First-principles data

BeB₂N₂ (space group Pnnm); r²SCAN; bulk modulus B 245 GPa
RuSbTe4 (space group P2/m), no spin; r2SCAN+rVV10; V/N 28.1 Å³ per atom
NiCu₂Cl₆ (space group C2/m), (201) surface; r2SCAN+U; surface formation energy 0.06 J/m2
ReTiCa₂O₆ (space group P2₁/c); r²SCAN; crystal density 5.96 g/cc; energy relative to competing phases 15 meV/atom
Mg₆As (space group Cmcm); r²SCAN; crystal density 2.29 g/cc; energy relative to competing phases 56 meV/atom; cohesive energy 2.10 eV atom⁻¹; DOS(EF) 0.31 per eV per atom
Li2Cu2O3 (space group I4/mmm); r²SCAN; maximum local moment m_max 0.40 μB; volume magnetization μ0M 0.00 T; magnitude of the spin polarisation P at the Fermi energy 0.00 %; ferromagnetic stabilization energy relative to the lowest competing magnetic order -27.3 meV per magnetic atom
Mn₄VB₃ (space group I4/mcm); r²SCAN; maximum local moment m_max 2.03 μB; volume magnetization μ0M 1.02 T; magnitude of the spin polarisation P at the Fermi energy 15 %
Pd6GaSb2 (space group P-62m); r²SCAN; energy released in the reaction with solid sulfur 0.53 eV per S atom; relative mass increase Δm/m0 for the first S uptake step 7.3 %
InCo₃Sc₃Ge₂ (space group P-62m); r²SCAN; formation energy per atom -0.50 eV atom⁻¹
Mn₂Be₂Zn₂Ba₂As₂Te₅ (space group I-4m2), (100) surface; r2SCAN+rVV10; surface formation energy 0.86 J/m2
Fe5Pd (space group P4/nmm); r²SCAN; V/N 12.4 Å³ per atom
Fe3Rh4Ga (space group P42/mmc); r²SCAN; bulk modulus B 215 GPa